DFT results

| crystal | space group | system | method | remark | largest local magnetic moment (spin contribution) [Bohr magnetons] |
|---|---|---|---|---|---|
| NiCuF6 | R-3 | (11-20) face, 7.3 Å thick film | r2SCAN+rVV10 | doubtful | 2.026 |
| FeBi2F8 | C2/m | - | r2SCAN+rVV10 | - | 3.530 |
| NaMn3O6 | C2/m | (010) face, 12.6 Å thick film | r2SCAN+rVV10 | - | 3.275 |
| Cr4AlTe8 | F-43m | (001) face, 16.6 Å thick film | HISS | - | 3.527 |
| Fe3Co3Pt | I4mm | - | DFT (r2SCAN) | doubtful: the cells may differ in a second way, such as a distortion that only some of them made, so their differences needn't come from the stated change | 3.129 |
| Na3Li2RuO4 | C2 | - | HSE03 | - | 2.325 |
| NdSBr | P21/c | - | HSE12s | - | 2.984 |
| Ti2ZrMoTe8 | P2/m | - | HISS | not the ground state | 2.387 |
| Rb2CdNiF6 | Fm-3m | - | MS-B86bl | not the ground state | 1.742 |
| NiNbO4 | I4_1md | (100) face, 9.8 Å thick film | HISS | - | 1.663 |
| Mg11CrSi12O36 | Imm2 | - | DFT (r2SCAN) | - | 3.307 |
| HfMoO4 | I41/amd | (110) surface, 7.0 Å film | N12 | - | 1.666 |
| EuFCl | P4/nmm | (100) face, 4.0 Å thick film | hybrid DFT (HSE06) | - | 6.728 |
| MgInVCl6 | P312 | (11-20) face, 6.3 Å thick film | DFT (r2SCAN) | doubtful: the result may have an error that comes from the set-up or the analysis | 1.767 |
| MnZn2N3 | Cmc2_1 | (100) face, 9.4 Å thick film | hybrid DFT (HSE06) | not the ground state | 1.923 |
| SrLaCoH6 | F-43m | (110) face, 5.1 Å thick film | hybrid DFT (HSE06) | - | 0.885 |
| HfZrVTeSe5 | P1 | - | HISS | - | 1.869 |
| SiP | P-3m1 | neutral phosphorus monovacancy, 36-atom supercell | r2SCAN+D3(BJ) | - | 0.105 |
| AgCrTiS4 | P2 | - | r2SCAN+rVV10 | - | 2.824 |
| Zr3HfO8 | Pmm2 | nitrogen incorporated on the oxygen sublattice (site 1 of 6), dopant: N, 12.5% | DFT (r2SCAN) | doubtful | 0.564 |
| MnSn4Te5 | I4 | - | TM | not the ground state | 4.229 |
| NiO2F | C222_1 | (110) face, 11.9 Å thick film | hybrid DFT (HSE06) | - | 1.630 |
| Mn2NiO8 | P-3 | sheet, 2 layers | DFT (r2SCAN) | - | 1.495 |
| Mn2CuAs2O8 | P-1 | neutral hydrogen in an interstitial position, 26-atom supercell | DFT (LDA) | - | 4.749 |